Calculated properties

With r²SCAN, we obtain for Ni$_{7}$Co$_{4}$Fe (P-1, #2) a bulk modulus of 215 GPa. With r²SCAN, we obtain for CoFeV$_{2}$Zr$_{2}$ (P2$_{1}$/m, #11) a bulk modulus of 128 GPa. With r2SCAN+U, we obtain for VLa$_{3}$O$_{6}$ (Cmc2$_{1}$, #36) a bulk modulus of 120 GPa. Calculations on Ta$_{7}$RuGa$_{8}$F$_{48}$ (P1, #1) with r²SCAN yield a bulk modulus of 9 GPa. Calculations on Ti$_{2}$NiO$_{5}$ (Cmcm, #63) with r²SCAN yield a bulk modulus of 187 GPa. With r²SCAN, we obtain for BaGeSi$_{3}$O$_{9}$ (P-6c2, #188) a bulk modulus of 136 GPa. With r2SCAN+rVV10, we obtain for lithium tetrabromozincate (Li$_{2}$ZnBr$_{4}$) (Pnma, #62) a bulk modulus of 24 GPa. With r2SCAN+rVV10, we obtain for gallium(III) antimonide (GaSb) a bulk modulus of 56 GPa. When GaSb (F-43m) is measured, the bulk modulus is 56.5 GPa.